First-principles data

Compound; Case; Functional; Remark; Result; experiment
I4mm BaSrTi2O6(110) [perovskite (100)] on P4/nmm CaHCl(001); -; r2SCAN+rVV10; -; shortest interatomic distance across the interface 2.77 Å; -
P4/mbm Nb3Si2(111) on P42/mnm NiF2(100); -; r2SCAN+rVV10; this method failed a lab check: work of separation; work of separation 1.62 J/m²; -
PdZn on O-terminated diamond(001); -; r2SCAN with HSE06 band edges; this method failed its lab check; "n-type SBH 3.13 eV; p-type SBH 2.16 eV"; -
InP(100) covered by AuSn; -; r2SCAN with HSE06 band edges; this method failed its lab check; "n-type SBH 0.45 eV; p-type SBH 0.89 eV"; -
film of Mo3Re on amorphous HfO2; -; r2SCAN with HSE06 band edges; "a learned potential made the glass; doubtful"; p-type SBH 4.069 eV; -
cubic ScPd3(111) on rhombohedral LiCoO2(0001); -; r2SCAN+rVV10 with HSE06 band edges; this method failed a lab check: a barrier's change between two metals on one substrate; "n-type SBH 1.47 eV; p-type SBH 2.78 eV"; -
wurtzite-stannite Cu2HgSiSe4(010)/orthorhombic YF3(101) junction; -; r2SCAN+rVV10 with HSE06 band edges; -; "valence band offset ΔEv (positive if lower in YF3) 5.25 eV; conduction band offset ΔEc (positive if lower in YF3) -4.03 eV"; -
In0.5625Al0.4375P0.3125Sb0.6875/GaP1−xSbx (x = 0.9375), coherently strained to (001)-oriented GaSb; -; HSE06+SOC; -; "valence band offset ΔEv (positive if lower in GaP0.0625Sb0.9375) -0.310 eV; calculated band gap Eg of GaP0.0625Sb0.9375 0.529 eV"; -
hexagonal Ru2B3(10-12)/trigonal TiS2(0001) junction; -; r2SCAN+rVV10; this method failed a lab check: work of separation; work of separation 1.16 J/m²; -
Si(110) covered by C49-TiSi2, with F segregated at the interface; -; r²SCAN; -; interface energy E_int -0.01 J/m²; -
α-Co2Si(100)/γ-Ca2GeO4(100) junction; -; r2SCAN+rVV10; -; "shortest interatomic distance across the interface 1.93 Å; interface dipole Δ 2.75 eV"; -
cubic BaZrO3(100)/cubic TiC(100) junction; -; r2SCAN+rVV10; this method missed its lab check; out-of-plane high-frequency dielectric constant of the film 4.51; -
cubic V3Ge(110)/orthorhombic Si2N2O(110) junction; -; r2SCAN+rVV10; -; "shortest interatomic distance across the interface 1.81 Å; interface dipole Δ -0.72 eV"; -
film of BiRu on amorphous Al2O3; -; r2SCAN with HSE06 band edges; "a learned potential made the glass; doubtful"; p-type SBH 4.124 eV; -
Pt3Sn(111) bonded to antifluorite-structured Li2O(111); -; r2SCAN+rVV10; this method failed a lab check: a work of adhesion's change between two substrates; "work of separation 0.72 J/m²; adhesion energy Wad (capped at twice the metal's surface energy) 0.72 J/m²; equilibrium contact angle 125 °"; -
Ag(111) bonded to scheelite-structured CaMoO4(112); -; r2SCAN+rVV10; -; film–substrate separation 1.80 Å; -
CoSi2 on α-Ga2O3(11-20); -; r²SCAN; -; interface energy E_int -0.35 J/m²; -
Cd2SeTe(110) covered by Pd5In3; -; r²SCAN; -; interface energy E_int 0.65 J/m²; -
Y5Si3 on CdS(10-10); -; r2SCAN with HSE06 band edges; this method failed its lab check; "n-type SBH 0.09 eV; p-type SBH 2.07 eV"; -
Pm-3m HoTl(110) on Fd-3m Gd2Ti2O7(110); -; r2SCAN+rVV10 with HSE06 band edges; "this method failed a lab check: a barrier's change between two metals on one substrate; 4f levels left out"; "n-type SBH 0.48 eV; p-type SBH 4.01 eV"; -
Fm-3m HfN(100) on Pca21 ZrO2(100); -; r2SCAN+rVV10 with HSE06 band edges; this method failed a lab check: a barrier's change between two metals on one substrate; "n-type SBH 0.92 eV; p-type SBH 4.58 eV"; -
monoclinic HfS3(001)/orthorhombic GeF2(101) junction; -; r2SCAN+rVV10; -; "work of separation 0.19 J/m²; shortest interatomic distance across the interface 3.29 Å; interface dipole Δ -0.19 eV"; -
film of crystalline Ta3TiN4 on amorphous ZrO2, with 7 interfacial O atoms per nm²; -; r²SCAN; a learned potential made the glass; vacuum work function of the electrode cleaved from the insulator 6.703 eV; -
AlP(001) covered by Pt3Pb; -; r²SCAN; -; interface energy E_int -0.63 J/m²; -
TiRu on GaN(000-1); -; r²SCAN; -; interface energy E_int 1.79 J/m²; -
P in Ta at 450 K; -; r²SCAN; -; "ΔG_seg at grain boundaries -2.100 eV; segregation energy at the most favorable site -3.040 eV; change in crystal volume due to one solute atom -5.830 Å³"; -
bismuth replacing germanium at the interface between NiGe(001) and Ge(001); impurity sheet density 1.03×10¹⁴ cm⁻²; HSE06; "the contact is strongly strained; the reference site may not be converged; an idealized interface; the same calculation in r2SCAN failed its lab check"; "impurity energy at the interface relative to the Ge interior -1.47 eV; energy of segregation to the interface from within NiGe -1.35 eV; transfer energy from bulk Ge to bulk NiGe -0.12 eV"; -
rhombohedral Bi(0001)/hexagonal MoS2(0001) junction; -; r2SCAN+rVV10; -; "shortest interatomic distance across the interface 3.35 Å; interface dipole Δ -0.72 eV"; -
amorphous SiO2 on 4H-SiC(11-20); -; r2SCAN with HSE06 band edges; "a learned potential made the glass; this method missed its lab check"; "valence band offset ΔEv (positive if lower in SiO2) 1.90 eV; internal photoemission threshold 4.66 eV"; the interface of SiO2 with SiC (4H): valence band offset 2.9 eV (SiC's edge is the higher, (0001) face, internal photoemission)
cubic LaSe(100) on rhombohedral InGaZnO4(11-20); -; r2SCAN+rVV10 with HSE06 band edges; this method failed a lab check: a barrier's change between two metals on one substrate; "n-type SBH -0.46 eV; p-type SBH 3.45 eV"; -
Cd2SeTe(001) covered by Ti2AlN; -; r²SCAN; -; interface energy E_int -0.81 J/m²; -
Cmce Ga(100) on P-3m1 BaMg2Bi2(10-11); -; r2SCAN+rVV10; this method failed a lab check: work of separation; work of separation 0.74 J/m²; -